| Formula | Symmetry | Theory | Remark | Total magnetic moment per atom [Bohr magnetons per atom] | experimental value |
|---|---|---|---|---|---|
| ScSbO4 | Pbcn | r2SCAN+rVV10 | - | 0.00 | - |
| Mn31VN32 | I4/mmm | r²SCAN | - | 0.03 | - |
| MnFe15P64 | C2, no. 5 | r²SCAN | the magnetic order is undecided | 0.01 | - |
| NiMn3O8 | R-3m | r2SCAN+U+rVV10 | the magnetic order is undecided | 0.75 | - |
| defect chalcopyrite HgGa2Se4 | I-4, no. 82 | optB86b-vdW | - | 0.00 | - |
| In17Mo3SbO36 | P1, no. 1 | HSE | - | 0.00 | - |
| Zn3AuGaS5 | P1, no. 1 | r2SCAN+rVV10 | - | 0.00 | - |
| BiCrO3 | Pnma | r2SCAN+rVV10 | - | 0.00 | BiCrO3 (C2/c): saturation moment per atom = 0.01 μB (in a saturating field, approximate weak net moment of antiferromagnet, below 120 K) |
| Ti3W | P21/m, no. 11 | r²SCAN | - | 0.00 | - |
| LaNiAg | Cmcm, no. 63 | r²SCAN | - | 0.00 | - |
| Ca8YIn15O32 | R-3m | r2SCANh | - | 0.00 | - |
| orthorhombic La2CoO4 | Cmce | r²SCAN | - | 0.00 | - |
| LuZnFeO4 | P2/m, no. 10 | HSE | - | 0.00 | - |
| HfSn15S32 | R-3m, no. 166 | r2SCANh | - | 0.00 | - |
| La2Sn2O7 | P21/c, no. 14 | r²SCAN | - | 0.00 | - |
| SmNi2P2 | I4/mmm, no. 139 | r²SCAN | 4f moments left out | 0.00 | - |
| La2BiO5 | P21/c, no. 14 | r²SCAN | - | 0.00 | - |
| Zr3PbC | Pm-3m, no. 221 | r²SCAN | - | 0.00 | - |
| Sn3As4 | P-43m | r2SCAN+rVV10 | - | 0.00 | - |
| Ba7MgMn4Fe4O24 | Cm, no. 8 | r²SCAN | - | 0.70 | - |
| Cu2BeGeSe4 | I-4, no. 82 | r2SCAN+rVV10 | - | 0.00 | - |
| HfNF | P21/c, no. 14 | r²SCAN | - | 0.00 | - |
| Ti2V4O9 | P-3c1, no. 165 | r²SCAN | - | 0.00 | - |
| tetragonal AgInS2 | - | r²SCAN | - | 0.00 | - |
| Cs2InCl5 | P4/mmm | r2SCAN+rVV10 | - | 0.00 | - |
| Y3CoO6 | Cmc21, no. 36 | r2SCANh | - | 0.40 | - |
| NiGaAl | F-43m | GGA-PBEsol | - | 0.00 | - |
| ZrMoN2 | P63/mmc, no. 194 | r²SCAN | - | 0.00 | - |
| Mn4Co8Ga3Si | R-3m, no. 166 | r²SCAN | the magnetic order is undecided | 1.11 | - |
| Sr5Al2F16 | Ccce, no. 68 | r2SCAN+rVV10 | - | 0.00 | - |
| YAgGe | P-62m, no. 189 | r²SCAN | - | 0.00 | - |
| Pb2ZrTiO6 | P4mm | r2SCAN+U | - | 0.00 | - |